Task: estimate the DFT-r2SCAN result for the PdAu2F8 (10-1) surface in P21/c (outermost layer F, subsurface AuF2 (out of AuF3), F (out of AuF3) and Pd, from the bulk band edges).
Answer: electron affinity (EA) 6.48 eV

Q: What does DFT-r2SCAN give for the LaSb5O12 (10-14) surface in R-3m (outermost layer half a layer of Sb, subsurface SbO, from the bulk band edges)?
A: The electron affinity (EA) is 2.98 eV.

Task: estimate the r2SCAN+rVV10 result for the AgAlTeS (101) surface in I212121 (outermost layer Ag, subsurface S, from the bulk band edges).
Answer: electron affinity (EA) 4.16 eV

Task: estimate the r2SCAN+rVV10 result for the CrPS4 (111) surface in C2/m (outermost layer S, subsurface S and Cr, from the bulk band edges).
Answer: electron affinity (EA) 4.61 eV

Task: estimate the DFT-r2SCAN result for the Y3RuO7 (011) surface in C2221 (outermost layer O, subsurface 2 O, from the bulk band edges).
Answer: electron affinity (EA) 4.97 eV

Q: What does DFT-r2SCAN give for the spinel MgIn2O4 (110) surface in Fd-3m (outermost layer half a layer of InO2, subsurface MgInO2, from the bulk band edges)?
A: The electron affinity (EA) is 4.37 eV.

Task: estimate the DFT-r2SCAN result for the ZnPdF6 (01-12) surface in R-3 (outermost layer F, subsurface 2 F, from the bulk band edges).
Answer: electron affinity (EA) 7.53 eV

Q: What does DFT-HSE06 give for the Cd2Ge2As3P (11-1) surface in C2 (outermost layer CdAs, subsurface Ge, from the bulk band edges)?
A: The electron affinity (EA) is 4.33 eV.

Q: What does r2SCAN+rVV10 give for the Ba2GeAs2 (010) surface in P21/c (outermost layer Ba, subsurface Ba and 2 As, from the bulk band edges)?
A: The electron affinity (EA) is 2.01 eV.

Q: What does DFT-r2SCAN give for the RhSnS (010) surface in P21/c (outermost layer SnS, subsurface Rh, from the bulk band edges)?
A: The electron affinity (EA) is 4.72 eV.

Task: estimate the r2SCAN+rVV10 result for the rock salt SrS (110) surface (outermost layer half a layer of SrS, subsurface SrS, from the bulk band edges).
Answer: electron affinity (EA) 2.04 eV

Q: What does DFT-r2SCAN give for the (001) surface of Sr3Zr2O7 in I4/mmm (ending in O over Sr, from the bulk band edges)?
A: The electron affinity (EA) is 0.72 eV.